## CuCoZrSc [F-43m]
r2SCAN meta-GGA results
λ at the reflectance dip: 430 nm
reflectivity at the dip: 37 %

## BiAu3Ba4 [I4/mmm]
r2SCAN meta-GGA results
λ at the reflectance dip: 420 nm
reflectivity at the dip: 27 %

## Ga2CaSrN2 [P4mm]
r2SCAN meta-GGA results
λ at the reflectance dip: 440 nm
reflectivity at the dip: 20 %

## Al2Zn2AgCa [P-3m1]
r2SCAN meta-GGA results
λ at the reflectance dip: 420 nm
reflectivity at the dip: 56 %

## Al2Pt2Ca [I4/mmm]
r2SCAN meta-GGA results
λ at the reflectance dip: 390 nm
reflectivity at the dip: 35 %

## AlPd2Ba2 [R-3m]
r²SCAN+rVV10 results
λ at the reflectance dip: 520 nm
reflectivity at the dip: 39 %

## PtSc2S [Cmcm]
r2SCAN meta-GGA results
λ at the reflectance dip: 680 nm
reflectivity at the dip: 33 %

## Th4Sb2AsP [P2/m]
r²SCAN+rVV10 results
λ at the reflectance dip: 620 nm
reflectivity at the dip: 27 %

## ordered BaGa2.5Al1.5 [Ibam]
r2SCAN meta-GGA results
λ at the reflectance dip: 740 nm
reflectivity at the dip: 56 %

## Pd4LaSi12 [Im-3]
r2SCAN meta-GGA results
λ at the reflectance dip: 700 nm
reflectivity at the dip: 50 %

## Zn2Pd3Sr [P6/mmm]
r2SCAN meta-GGA results
λ at the reflectance dip: 620 nm
reflectivity at the dip: 56 %

## ZnAuPd2Sc4 [R-3m]
r2SCAN meta-GGA results
λ at the reflectance dip: 460 nm
reflectivity at the dip: 25 %